Computed values

H interstitial near the amorphous HfO$_{2}$/amorphous In$_{3}$GaZn$_{2}$O$_{8}$ interface, d = 7.0 Å from interface 2 into a-In$_{3}$GaZn$_{2}$O$_{8}$, bonding: 1 O (q = +1), 2 In (q = -1), E$_{F}$ = VBM of a-In$_{3}$GaZn$_{2}$O$_{8}$, reference: molecular H$_{2}$ by HSE06 (remark: one site in one model; its depth differs with its charge; not checked against measurements) -> formation energy (charge -1) 3.39 eV
Ta(CO)$_{2}$ surface species on a TaSi$_{2}$(10$\bar{1}$2) slab with silicon termination by optB88-vdW//rev-vdW-DF2 (remark: the same calculation in rev-vdW-DF2 missed its lab check) -> formation energy (against Ta(s), CH4(g), H2O(g) and H2(g)) 2.66 eV